Simulation summary

formula; space group; case; method; remark; result
a free-standing (-101) film of 8 cation layers cut from monoclinic (P21/c) Hf0.5Zr0.5O2; -; Hf and Zr in alternate planes, with 3 H2O taken up on each face per 35 Å² cell; r2SCAN on r2SCAN+rVV10 geometries; the same calculation in r2SCAN+rVV10 missed its lab check; "surface energy (mean of both faces, relative to the crystal and free H2O at 0 K) -0.32 J/m2; E_ads per H2O on the clean slab (negative if exothermic) -1.344 eV"
glassy InGaZnO4; -; "O atom (bonded to 2 In and 2 Ga; 3.71 Å from the defect) at an O vacancy holding two H (charge +2; as one H on metal and a hydroxyl; the missing O was bonded to 3 In and 1 Zn; nearest metals In at 1.8 Å, Zn at 2.0 Å, In at 2.4 Å, In at 2.6 Å and Ga at 3.5 Å)"; r2SCAN; "such values missed their lab check; a learned potential made the glass; includes a lasting rearrangement of the glass"; "NQCC C_Q for ¹⁷O -1.96 MHz; ηQ 0.87"
an isolated pair of neutral Ge and Sn atoms; -; lowest electronic state found, head-on collision, by centre-of-mass energy; scalar-relativistic CCSD(T); not checked against measurements; "apsis of the collision at 1 eV 1.902 Å; apsis of the collision at 3 eV 1.798 Å; apsis of the collision at 10 eV 1.609 Å; apsis of the collision at 30 eV 1.381 Å; apsis of the collision at 100 eV 1.117 Å; apsis of the collision at 300 eV 0.891 Å"
gas-phase reaction WO(NMe2)4 → W(O)H(NMe2)3 + MeN=CH2; -; -; transition-state theory on CCSD(T)//PBE0-D3(BJ); not checked against measurements; "decadic logarithm of k∞ in s⁻¹ at a temperature of 200 °C -5.0; decadic logarithm of k∞ in s⁻¹ at a temperature of 300 °C -1.9; decadic logarithm of k∞ in s⁻¹ at a temperature of 400 °C 0.3"
ScIr3Si7; R-3c, rhombohedral; structure optimized with r2SCAN; LAK + Boltzmann transport with a constant mean free path; "the same calculation in r2SCAN missed its lab check; its Fermi surface is small, so slight doping could change this greatly; the mean Hall coefficient's sign depends on the scattering that is assumed"; "ordinary RH at 295 K (H ∥ a, low-field limit, negative if electron-like) -43.0 ×10⁻¹⁰ m³/C; normal Hall coefficient at 295 K in a weak magnetic field parallel to c (negative for n-type conduction) -282 ×10⁻¹⁰ m³/C; direction-averaged ordinary low-field Hall coefficient RH at 295 K (negative for electrons) -123 ×10⁻¹⁰ m³/C"
CH3OH* dissociation to CH3O* and H* on the PhEt-covered Ru(0001) surface (1.3 PhEt/nm²); -; 1.59 nm² cell, PhEt: ethylbenzene; r2SCAN+rVV10//rev-vdW-DF2; "the same calculation in rev-vdW-DF2 missed its lab check on clean surfaces' barriers; the clean surface's cell may differ in width"; TS energy shift, covered minus clean surface, gas-referenced -0.06 eV
reaction Co(tmeda)Cl* → CoCl* + tmeda* on Co/Si-terminated CoSi(100); -; tmeda: tetramethylethylenediamine; harmonic transition-state theory on optB88-vdW//rev-vdW-DF2; "the same calculation in rev-vdW-DF2 missed its lab check on barriers; the barrier may be far too high, as the path may not begin at the reactant's lowest pose; DFT didn't follow the whole path"; "decadic logarithm of the forward rate coefficient in s⁻¹ at 200 °C 5.5; decadic logarithm of the forward rate coefficient in s⁻¹ at 300 °C 6.9; decadic logarithm of the forward rate coefficient in s⁻¹ at 400 °C 8.0; log10(k_rev/s⁻¹) at 300 °C, per site at unit coverages 7.0"
gaseous RhBr3; -; name: rhodium tribromide; CCSD(T)//ωB97X-D3(BJ); "not checked against measurements; a ground state's spin is unsure"; "VIE 9.39 eV; EA_adiab 4.04 eV"
F-Si(100) surface (2×1, 1 F on each dimer atom); -; "etch step (*Si)2(*SiF)CF + F2(g) → (*Si)(*SiF)CF2 + *SiF (F2 breaking the C-Si back bond; C in place of the reacting Si atom), 1.18 nm² surface cell"; RPBE//r2SCAN+rVV10; not checked against measurements; energy of reaction (infinitely separated reactants to product) -4.51 eV
conversion of the ring species cyclo[CH(CH3)CH2CH2CH2CH2]* to cyclo[C(CH3)CH2CH2CH2CH2]* with release of H* onto Rh(111); -; -; harmonic transition-state theory on optB88-vdW//rev-vdW-DF2; the same calculation in rev-vdW-DF2 missed its lab check on barriers; "decadic logarithm of the forward rate coefficient in s⁻¹ at 200 °C 4.1; decadic logarithm of the forward rate coefficient in s⁻¹ at 300 °C 5.5; decadic logarithm of the forward rate coefficient in s⁻¹ at 400 °C 6.5; log10(k_rev/s⁻¹) at 300 °C, per site at unit coverages 7.1; log10 of the fraction of gas-phase collisions with the surface that lead to reaction at 300 °C -3.3"
OH-terminated α-cristobalite SiO2(101) with 4.9 single Si-OH groups per nm²; -; band of the umbrella of CH3 bonded to In (2 modes per cell) at the reacting site after the step O-H* + InMe3 → O-InMe2* + CH4, cell area 1.6 nm²; PBEsol; "such values missed their lab check in r2SCAN+rVV10; the product may have lower forms"; intensity-weighted ⟨ν̃_harm⟩ 1141 cm-1
Al-doped monoclinic Hf0.5Zr0.5O2 (P21/c) with Al on 12.5% of cation sites and charge-compensating vacancies on 3.12% of O sites; -; εxx = εyy = +2% referred to the polar phase's (111) plane, this phase's own lowest-energy orientation, one SQS realization, Hf14Zr14Al4O62; r2SCAN+rVV10; -; "Q_Bader(Al), mean 2.59 e; Q_Bader(Hf), mean 2.70 e; Q_Bader(Zr), mean 2.67 e; Q_Bader(O), mean -1.38 e"
reaction CH3C(CH2)CH2* + O* → CH3C(CH)CH2* + OH* on the Mo(321) surface; -; -; rev-vdW-DF2; -; "length of the breaking C-H bond in the transition state 1.50 Å; r(H···O) of the newly forming bond in the transition structure 1.18 Å; magnitude of the imaginary frequency at the transition state in the rigid-slab approximation 1221 cm-1; net atomic Bader charges summed over the adsorbate in the transition state -1.89 e; ZPE correction to the forward barrier -0.19 eV"
SiC; F-43m; Zr on Si's site at the intrinsic stacking fault on (111), charge 0; PBEsol on rescaled r2SCAN geometries (VASP); not checked against measurements; "ΔE_seg (site adjacent to the fault plane, nearest position, negative = segregation favored) -0.164 eV; minimum segregation energy among sites near the fault, negative if attractive -0.182 eV"
monoclinic gallium oxide; -; (Vac_{O}–Vac_{O}) defect complex, charge +2, on the O site with 3 Ga at 1.84 to 1.94 Å, atom: Ga with 2 O at 1.86 Å and 1 Ga at 2.50 Å, 1.4 Å from the defect; HSE06 ΔSCF on r2SCAN geometries; such values missed their lab check, which had only other elements; "Ga 2p binding energy shift with respect to the corresponding site in the pristine bulk 1.03 eV; Ga 2p core-level shift with respect to the site-averaged pristine bulk value 1.07 eV"
uncovered (111) face of iridium; -; "surface Ir atom (bonded to H and 9 Ir, and to B of the adsorbate; 0.1 Å above the adsorbate-free surface's top heavy atom; one of 2 alike) beside reacted BH3 (split into BH (on Ir) and 2 × H (on Ir)), θ = 0.98 nm⁻²"; PBEsol ΔSCF on r2SCAN+rVV10 geometries; "its lab check passed, but had no case like this; other products may be lower"; "Ir 4f7/2 BE (vs. EF, one-point calibration to experiment) 60.70 eV; ΔEB(Ir 4f7/2) relative to the substrate line -0.11 eV"
amorphous Si3N4, surface groups: 4.3 NH2/nm² + 4.3 NH/nm²; -; "reaction Hf(NEtMe)4 → HfC12H32N4* (in which the surface's N-Si bond parts; Hf(NEtMe)4 = tetrakis(ethylmethylamido)hafnium), 2.33 nm² supercell"; r2SCAN+rVV10; "this method missed its lab check on barriers; its edge-sharing tetrahedra may be unusually reactive; one patch of a glass that a learned potential made; other bonds change too; the slab has a lower form"; "activation barrier from the adsorbed state 1.42 eV; ΔE‡ relative to the separated reactants 0.17 eV"
antipolar orthorhombic (Pbca) Hf0.5Zr0.5O2 with Gd on 12.5% of the cation sites, Ti on 6.25% of the cation sites and compensating vacancies on 3.12% of the O sites; -; stress-free, one quasi-random Hf13Zr13Gd4Ti2O62 cell; PBEsol; "not checked against measurements; the polar phase is strongly distorted"; energy relative to the polar orthorhombic Pca2_1 phase -1.4 meV per formula unit
isolated neutral Ti–I diatomic system; -; head-on approach along the lowest potential curve found, at the stated c.m. energy; scalar-relativistic LDA; not checked against measurements; "apsis of the collision at 1000 eV 0.611 Å; apsis of the collision at 3000 eV 0.427 Å"
the aqueous reaction CH3COOH + Si(OH)3(OSiF(OH)2) → SiF(OH)2(OC(O)(CH3)) + Si(OH)4; -; undissociated molecules at 1 mol/L in pure water, no explicit solvent; PBE0-D3(BJ)/SMD//B3LYP-D4; checked against only a few measurements; G(products) − G(reactants) at 25 °C 31.5 kJ mol⁻¹
In-Ga-O in the amorphous phase (In:Ga at. ratio 2:1); -; "O atom (neighbours In at 2.08 Å (which has 5 O), In at 2.10 Å (6 O), In at 2.24 Å (6 O); 2.49 Å from the defect) at an O vacancy (charge 0; the missing O was bonded to 4 In; nearest metals In at 1.9 Å, In at 2.1 Å, In at 2.2 Å, In at 2.6 Å and In at 3.6 Å)"; HSE06 on r2SCAN geometries; "such values missed their lab check; a learned potential made the glass; it may ionize in a larger cell"; "NQCC C_Q for ¹⁷O 5.64 MHz; ηQ 0.33"
surface reaction cyclo[CCCHCHCH]* → CCHCHCHC* on a Mo3Si(110) surface terminated by Si; -; -; rev-vdW-DF2; -; "d(C–C) at the saddle point for the bond being cleaved 2.14 Å; magnitude of the imaginary frequency at the transition state in the rigid-slab approximation 311 cm-1; net atomic Bader charges summed over the adsorbate in the transition state -1.73 e; ZPE correction to the forward barrier -0.08 eV"
the reaction CHCHCH* → C2H2* + CH* on Al-terminated θ-CuAl2(001); -; -; rev-vdW-DF2; not checked against measurements; surface reaction energy ΔE, each adsorbate in its own cell 0.09 eV
the gas-phase reaction GaBr3(OH2) → GaBr3 + H2O; -; -; a collision-limit estimate on r2SCAN-D4//PBE0-D3(BJ); not checked against measurements; "log10 of an upper bound on the high-pressure rate constant in s⁻¹ at 200 °C 8.5; log10 of an upper bound on the high-pressure rate constant in s⁻¹ at 300 °C 9.9; log10 of an upper bound on the high-pressure rate constant in s⁻¹ at 400 °C 10.8"
amorphous In-Ga-Zn oxide (In:Ga:Zn = 5:1:6); -; "Zn atom (bonded to 4 O; 1.90 Å from the defect) at an O vacancy holding one H (charge -1; as H on metal; the missing O was bonded to 1 In, 1 Ga and 2 Zn; nearest metals Zn at 1.9 Å, Ga at 1.9 Å, In at 2.2 Å, Zn at 2.3 Å and Zn at 3.4 Å)"; LAK on r2SCAN geometries; "such values missed their lab check; a learned potential made the glass; it may ionize in a larger cell; metals trap two of the electrons, and in HSE06 such forms are almost never as stable as charge +1; the sign means little, as η is near 1"; ⁶⁷Zn C_Q 35.9 MHz
silicon (001) with a three-layer germanium overlayer and a clean (2×1) surface; -; reaction SiH3CH3(g) → SiH2CH3* + H* (dissociative adsorption) at the two atoms of one dimer (bare Ge and bare Ge), 2.36 nm² surface cell; HSE06-D3(BJ)//r2SCAN+rVV10; not checked against measurements; "adsorption energy prior to reaction, negative for binding -0.58 eV; E_rxn (product vs. separated reactants) -1.70 eV"
Zr; P63/mmc; Pd on Zr's site at the I2 stacking fault on (0001); PBEsol on r2SCAN geometries; not checked against measurements; "ΔE_seg (site adjacent to the fault plane, nearest position, negative = segregation favored) 0.046 eV; minimum segregation energy among sites near the fault, negative if attractive -0.144 eV"
Be-doped tetragonal (P42/nmc) ZrO2 with Be on 3.12% of cation sites and compensating vacancies on 1.56% of O sites; -; εxx = εyy = 0% referred to the polar phase's (001) plane, this phase's own lowest-energy orientation, one SQS realization, Zr31BeO63; r2SCAN+rVV10; the tetragonal cell is distorted, and is tetragonal only on average; "volume/cation 33.92 Å3; average biaxial film stress σf (compressive negative) 2.1 GPa"
the gas-phase reaction WOCl4(CO) → WOCl4 + CO; -; -; CCSD(T)//PBE0-D3(BJ); -; BDE at 298 K 24.7 kJ mol⁻¹
the gas-phase reaction MoCl(OH)4 → MoCl(OH)3 + OH; -; -; a collision-limit estimate on r2SCAN-D4//PBE0-D3(BJ); not checked against measurements; "log10 of an upper bound on the high-pressure rate constant in s⁻¹ at 200 °C -17.8; log10 of an upper bound on the high-pressure rate constant in s⁻¹ at 300 °C -11.6; log10 of an upper bound on the high-pressure rate constant in s⁻¹ at 400 °C -7.2"
Al-doped polar orthorhombic Hf0.5Zr0.5O2 (Pca2₁) with Al on 6.25% of cation sites and charge-compensating vacancies on 1.56% of O sites; -; (001) film with εxx = εyy = -3% in the film plane, one Hf15Zr15Al2O63 SQS supercell, all polar units switched together via the tetragonal phase; PBEsol; not checked against measurements; "switching barrier Eb 67.1 meV per formula unit; energy of the switched state relative to the initial state, with the dopant sites unchanged 39.8 meV per formula unit; spontaneous polarisation along c, taken as half the switched charge 54.9 μC/cm²"
the aqueous cleavage of the In-As bond of In(OH)2(H2O)-AsH2 (a cluster model of InAs) by acetic acid; -; 3 further explicit waters, etchant at 1 mol/L, a path on which the metal first binds the new group; ωB97M-V/SMD//B3LYP-D4; "this method missed its lab check; the metal has fewer neighbors than in many solids, so may react far more easily than its film; the metal may hold too few waters; ωB97M-V's barriers on metals are below measured ones"; "gas-phase electronic contribution to ΔG‡ at 25 °C 136.7 kJ mol⁻¹; implicit solvation contribution to the free energy barrier at 25 °C -17.3 kJ mol⁻¹; ZPE correction to the activation free energy at 25 °C -18.1 kJ mol⁻¹; thermal correction to ΔH‡ at 25 °C (ZPE not included) -0.3 kJ mol⁻¹; contribution of the entropy of activation to ΔG‡ at 25 °C (−TΔS‡) -1.8 kJ mol⁻¹"